Simulation summary

## Mo4MnSiB2 (space group I4/mcm)
DFT-r2SCAN results
formation enthalpy: -0.46 eV/atom

## TbCr2Si2 (space group I4/mmm)
DFT-r2SCAN results
remark: 4f levels left out
calculated bandgap: 0.00 eV

## Ba2Zn3Ga4Sn (space group P-4m2)
DFT-r2SCAN results
calculated bandgap: 0.00 eV

## FeRh8 (space group I4/mmm)
DFT-r2SCAN results
bandwidth of hyperbolic dispersion: 0.00 eV
mean imaginary part of the interband dielectric function from 800 to 2500 nm: 107

## V3O7(OH) (space group P2_1/m)
r2SCAN+rVV10 results
Bader partial charge averaged over V sites: 2.31 e
Bader partial charge averaged over O sites: -0.95 e
Bader partial charge averaged over H sites: 0.65 e

## Zr5Zn (space group Cmmm)
DFT-r2SCAN results
NN Zr–Zn separation: 3.07 Å
Zr–Zr nearest-neighbor distance: 3.09 Å

## NbPd5 (space group R32)
DFT-r2SCAN results
Bader partial charge averaged over Nb sites: 1.50 e
Bader partial charge averaged over Pd sites: -0.30 e

## Y2ZrNiCu2Al3 (space group Amm2)
DFT-r2SCAN results
elastic constant C11: 123 GPa
elastic constant C12: 92.7 GPa
elastic constant C13: 87.1 GPa
elastic constant C22: 150 GPa
elastic constant C23: 57.7 GPa
elastic constant C33: 165 GPa

## C7H8ClNO2 (space group P21/c)
r2SCAN with spin–orbit coupling results
hole-band spin splitting: 0.00 meV
valence-band spin-splitting constant: 0.00 eV Å
SOC-induced conduction-band spin splitting: 0.00 meV
linear spin-splitting coefficient of the conduction band: 0.00 eV Å

## YCu4Si2 (space group Cmmm)
DFT-r2SCAN results
absorptive part of the interband relative permittivity at 3 eV: 12
absorptive part of the interband relative permittivity at 5 eV: 8.8

## Na2ZnF5 (space group Immm)
DFT-r2SCAN results
magnetization: 0.11 T
spin polarization P at the Fermi energy: -100 %

## PdAu6Sn (space group Amm2)
DFT-r2SCAN results
N(E_F) with SOC: 0.36 per eV per atom

## CaPtAl4Ge2 (space group R-3m)
DFT-r2SCAN results
CIELAB lightness: 70
CIE 1976 a* coordinate: -1
b* (CIELAB color): -5
C*_ab: 5

## SrCuScSeS2 (space group Cmcm)
DFT-r2SCAN results
mean Bader basin volume V_Bader of Sr: 18.7 Å³
mean Bader basin volume V_Bader of Cu: 12.9 Å³
mean Bader basin volume V_Bader of Sc: 10.4 Å³
mean Bader basin volume V_Bader of Se: 28.5 Å³
mean Bader basin volume V_Bader of S: 28.6 Å³

## Y3Cu4Ge2Si2 (space group Immm)
DFT-r2SCAN results
real dielectric function ε_1(633 nm): 6.5
imaginary relative permittivity (2nk) at 633 nm: 19

## CoSnBr6 (space group C2/c)
r2SCAN+U+rVV10 results
average electron effective mass: 3.00 mₑ